Simulation summary

## amorphous SiOCN with 11 at.% H (Si₄₀O₄₀N₁₈C₁₀H₁₄ model), reaction Si-N + H2O → Si-OH + H-N of one molecule with one Si-N bond, at one 1.72 Å bond picked as typical, with the attacked Si bonded to 2 O and 2 N, and the leaving N to 3 Si at angles of 122° and 127° to the bond
r2SCAN on r2SCAN+rVV10 geometries results
remark: not checked against measurements; the glass is a bond-switching model
energy of the unreacted molecule adjacent to the bond vs. the isolated molecule and guest-free glass: -0.16 eV

## B/P co-doped amorphous silica (3 B and 2 P per 14 Si, Si₂₈B₆P₄O₇₅ supercell), reaction P=O + H2O → P(OH)-OH of one molecule with one P=O bond, at one 1.46 Å bond picked for a low transition state, with the attacked P bonded to 4 O, and the double bond's O to 1 P
r2SCAN on r2SCAN+rVV10 geometries results
remark: not checked against measurements; the glass is a bond-switching model
energy of the unreacted molecule adjacent to the bond vs. the isolated molecule and guest-free glass: 0.00 eV

## porous methylated silica glass (SiCOH) containing two CH3 groups per three Si (modeled by Si₂₇C₁₈O₄₅H₅₄), reaction Si-O + NH3 → Si-NH2 + H-O of one molecule with one Si-O bond, at one 1.63 Å bond picked as typical, with the attacked Si bonded to 4 O, and the leaving O to 2 Si at an angle of 137° to the bond
r2SCAN+rVV10 results
remark: not checked against measurements; the glass is a bond-switching model
energy of the unreacted molecule adjacent to the bond vs. the isolated molecule and guest-free glass: 0.14 eV

## Si₃₀C₁₀O₅₅H₃₀ model of organosilicate glass (SiCOH) with a methyl-to-silicon ratio of 1:3, reaction Si-CH3 + HCl → Si-Cl + CH4 of one molecule with one Si-CH3 bond, at one 1.83 Å bond picked as typical, with the attacked Si bonded to 3 O and 1 C, and the leaving C to 3 H and 1 Si at angles of 110°, 110° and 112° to the bond
r2SCAN on r2SCAN+rVV10 geometries results
remark: not checked against measurements; the glass is a bond-switching model
energy of the unreacted molecule adjacent to the bond vs. the isolated molecule and guest-free glass: 0.14 eV

## hydrogenated amorphous silicon carbide (a-SiC:H, 42 at.% H, Si₄₀C₄₄H₆₀ cell), reaction Si-CH3 + HF → Si-F + CH4 of one molecule with one Si-CH3 bond, at one 1.89 Å bond picked for a low product, with the attacked Si bonded to 4 C, and the leaving C to 3 H and 1 Si at angles of 104°, 109° and 122° to the bond
rev-vdW-DF2 on r2SCAN+rVV10 geometries results
remark: not checked against measurements; the glass is a bond-switching model
energy of the unreacted molecule adjacent to the bond vs. the isolated molecule and guest-free glass: -0.38 eV

## 7 at.% F-doped silica glass (SiOF) modeled as Si₃₆F₈O₆₈, reaction Si-F + HF → Si-F + HF of one molecule with one Si-F bond, at one 1.58 Å bond picked as typical, with the attacked Si bonded to F at 1.58, O at 1.60, O at 1.61 and O at 1.61 Å, and the leaving F to 1 Si
r2SCAN+rVV10 results
remark: not checked against measurements; the glass is a bond-switching model
energy of the unreacted molecule adjacent to the bond vs. the isolated molecule and guest-free glass: -0.43 eV

## amorphous hydrogenated silicon-rich nitride (SiN:H) with 13 atomic percent hydrogen (simulation cell Si₅₂N₅₆H₁₆), reaction Si-N + NH3 → Si-NH2 + H-N of one molecule with one Si-N bond, at one 1.83 Å bond picked for a low product, with the attacked Si bonded to 3 N and 1 Si, and the leaving N to 3 Si at angles of 114° and 125° to the bond
r2SCAN on r2SCAN+rVV10 geometries results
remark: not checked against measurements; the glass is a bond-switching model
energy of the unreacted molecule adjacent to the bond vs. the isolated molecule and guest-free glass: -0.27 eV

## amorphous SiBCN with 8 at.% H (Si₂₈B₂₄N₅₄C₈H₁₀ model), reaction B-C + HF → B-F + H-C of one molecule with one B-C bond, at one 1.55 Å bond picked for a low transition state, with the attacked B bonded to 2 N and 1 C, and the leaving C to 3 B and 1 Si at angles of 93°, 99° and 105° to the bond
r2SCAN+rVV10 results
remark: not checked against measurements; the glass is a bond-switching model; this glass's gap and easiest reactions may be those of defects
energy of the unreacted molecule adjacent to the bond vs. the isolated molecule and guest-free glass: -0.88 eV

## organosilicate glass (SiCOH) with 25% of its bridges as Si-CH₂-Si (Si₃₂C₁₆O₄₈H₃₂ model), reaction Si-O + HBr → Si-Br + H-O of one molecule with one Si-O bond, at one 1.62 Å bond picked as typical, with the attacked Si bonded to 4 O, and the leaving O to 2 Si at an angle of 144° to the bond
r2SCAN+rVV10 results
remark: not checked against measurements; the glass is a bond-switching model
energy of the unreacted molecule adjacent to the bond vs. the isolated molecule and guest-free glass: 0.23 eV

## methyl-terminated OSG (SiCOH) with Me/Si = 1.0 (Si₂₂C₂₂O₃₃H₆₆ cell), reaction Si-O + H2O → Si-OH + H-O of one molecule with one Si-O bond, at one 1.65 Å bond picked for a low transition state and for a low product, with the attacked Si bonded to 3 O and 1 C, and the leaving O to 2 Si at an angle of 128° to the bond
rev-vdW-DF2 on r2SCAN+rVV10 geometries results
remark: not checked against measurements; the glass is a bond-switching model
energy of the unreacted molecule adjacent to the bond vs. the isolated molecule and guest-free glass: -0.37 eV

## hydrogenated amorphous carbon (a-C:H) with 36% H (modelled as C96H54), reaction C=C + HF → C(F)-CH of one molecule with one C=C bond, at one 1.35 Å bond picked as typical, with the attacked C bonded to 3 C, and the double bond's other C to 1 H and 2 C at angles of 120° and 124° to the bond
rev-vdW-DF2 on r2SCAN+rVV10 geometries results
remark: not checked against measurements; the glass is a bond-switching model
energy of the unreacted molecule adjacent to the bond vs. the isolated molecule and guest-free glass: -0.34 eV

## a-Si₂N₂O, reaction Si-N + H2 → Si-H + H-N of one molecule with one Si-N bond, at one 1.75 Å bond picked as typical, with the attacked Si bonded to 1 O and 3 N, and the leaving N to 3 Si at angles of 119° and 132° to the bond
r2SCAN on r2SCAN+rVV10 geometries results
remark: not checked against measurements; a learned potential made the glass
energy of the unreacted molecule adjacent to the bond vs. the isolated molecule and guest-free glass: 0.57 eV